| compound | system | method | remark | e²qQ/h for ¹¹B [MHz] | nuclear quadrupole coupling asymmetry η | atomic spin population (Voronoi partitioning) [electrons] | local s-channel spin population (PAW-sphere projection) [electrons] | spin-up minus spin-down p occupation in the atom's PAW sphere [electrons] |
|---|---|---|---|---|---|---|---|---|
| h-boron nitride | complex of a C-on-N substitution and the H interstitial, at the measured lattice, charge -1, spin 1/2, about C3v symmetry, nucleus: B with 3 N at 1.48 Å and 1 H at 1.55 Å, 1.55 Å from the atom with the most spin | DFT-HSE06 | this charge is never the stable one | 1.35 | 0.00 | 0.186 | 0.020 | 0.152 |